GeMg2N4Si (Pmn2_1, No. 31) by OFR2 (remark: doubtful) → hole mass (harmonic mean over directions) 1.414 m_e
Cu3Au-type MnNi3, Ni-site Mo (MoNi), x_Mo = 4.17% by r²SCAN (remark: doubtful) → lattice constant a 3.565 Å, mean distance from the doped site to its 12 nearest neighbours 2.559 Å, change in volume per atom 1.405 %
MnO6SrTe (P312, No. 149), neutral interstitial Sr (Sr(i)), 27-site supercell, all Δμ = 0 relative to the elemental phases by HSE → formation energy -3.10 eV
S2Se2SnTi (Imm2, No. 44), Ti-site In (InTi), sublattice concentration 1/6 by r²SCAN → substitution energy 2.81 eV
Ga3YZn (I4mm, No. 107) by PET-OMAD-S (machine-learned potential) → volume 18.1 Å³/atom
Zn3Zr (P6_3/mmc, No. 194), (0001)-oriented surface, film thickness 8.6 Å by r²SCAN → density of states within about 0.2 eV of the Fermi level 0.471 states/eV per atom
CoCu4Ni (Cm, No. 8), (010)-oriented surface, film thickness 7.4 Å by GGA-PBEsol → mean distance to the nearest neighbour 2.386 Å, distance between the film's outermost nuclei 6.073 Å, shortest distance between two atoms 2.235 Å
As3SbY4 (Cmmm, No. 65), neutral Y vacancy (VY) (next to 5 As and 1 Sb), 32-site supercell, all Δμ = 0 relative to the elemental phases by optB88-vdW (remark: doubtful: it includes the strain energy of another functional's geometry) → formation energy 5.78 eV
O2PdRa (Cmcm, No. 63) by HSE → theoretical widest gap near the Fermi level 2.542 eV, theoretical gap between filled and empty levels 2.542 eV
Cu2In4Sr3 (C2/m, No. 12), (110)-oriented surface, film thickness 4.3 Å by r²SCAN → density of states within about 0.2 eV of the Fermi level 0.379 states/eV per atom
Ge5S4Se8Sn, ultrathin sheet by r²SCAN+D3(BJ) → electron affinity 5.58 eV
ZrPtSe2Te2 (Cm), sheet, 1 layer by HSE06+D3(BJ) (remark: doubtful) → electron affinity 4.53 eV
RhZn8 (I4/mmm, No. 139) by r²SCAN-L (remark: doubtful: it includes the strain energy of another functional's geometry) → formation energy -0.12 eV/atom
CaPd6Sn6 (C2/m, No. 12), Sn-site Sb (SbSn) (site 2 of 3), sublattice concentration 1/12 by DFT-LDA → density of states within about 0.4 eV of the Fermi level 0.425 states/eV per atom
O4SnZr (I4_1/a, No. 88) by mBEEF → volume 11.5 Å³/atom
Ca3In3Pt2 (P31m, No. 157), Pt-site Ir (IrPt), sublattice concentration 1/6 by r²SCAN → lattice constant a 7.426 Å, lattice constant c 4.086 Å, mean distance from the doped site to its 9 nearest neighbours 2.951 Å, change in volume per atom 0.112 %